Computed values

Compound; Symmetry; System; Functional; Result
tetragonal IrSr2LiO6; I4/m; -; DFT-HSE06; cell volume per atom 12 Å³ per atom
orthorhombic AuTlS2; Imma; -; DFT-HSE06; theoretical energy gap 0.6 eV
monoclinic HfH2TeO6; Cm; -; r2SCAN+D4; E_form -1.8 eV/atom
monoclinic RhLa5Te4; C2/m; -; r2SCAN+rVV10; "particle elongation (Gibbs–Wulff construction) 1.05; Wulff shape flatness 1.14; fraction of the Wulff shape covered by the predominant {hkl} family 61 %; Wulff-averaged surface energy 0.60 J m-2; E_f of a 5 nm nanoparticle -1.426 eV/atom"
tetragonal Re2BaP2; I4/mmm; face: (0 0 1); DFT-r2SCAN; "Wulff-averaged surface energy 1.05 J m-2; fraction of the Wulff shape covered by the predominant {hkl} family 36 %; Wulff shape flatness 1.6; particle elongation (Gibbs–Wulff construction) 1; equilibrium morphology sphericity 0.90; E_f of a 5 nm nanoparticle -0.452 eV/atom"
monoclinic GeSiSe3(210); P2_1/c; -; r2SCAN+D4; surface energy σ 0.2 J m-2
monoclinic Pb31TeSe32; C2/m; -; HSEsol; E_form -0.6 eV/atom
orthorhombic LiTiO5As; Pnma; -; DFT-r2SCAN; compression modulus 101 GPa
tetragonal CuLaSb2; P4/nmm; -; r2SCAN+rVV10; cell volume per atom 25 Å³ per atom
tetragonal BiPdTa6Se; P4mm; -; rev-vdW-DF2; E_form -0.2 eV/atom
tetragonal BeHgO2; I-42d; -; DD-r2SCANH with spin-orbit coupling; DD-r²SCANH direct–fundamental gap difference Eg,dir − Eg 0.30 eV
Sr5SnSb2; Cmcm; -; HSEsol; "crystal density 4.55 g/cm^3; E_compound − E_competing phases -1 meV atom⁻¹"
cubic Al5CuO8; F-43m; H_i center; the study of a defect (r2SCAN, against HSE06's band edges); defect formation enthalpy at mid-gap EF under the growth conditions most favourable to the defect 2.40 eV
double perovskite CdSr2TeO6; -; -; r2SCAN+rVV10; "crystal density 6.23 g/cm^3; E_compound − E_competing phases -34 meV atom⁻¹; cohesive energy 4.73 eV/atom"
monoclinic Ti6NaO11; C2/m; -; DFT-r2SCAN; "crystal density 3.73 g/cm^3; cohesive energy 6.47 eV/atom; electronic DOS g(EF) 0.251 per eV per atom"
tetragonal Zr4ScN5(001); I4/m; slab: large; DFT-r2SCAN; energy of adsorption of H2O (r²SCAN meta-GGA) -0.63 eV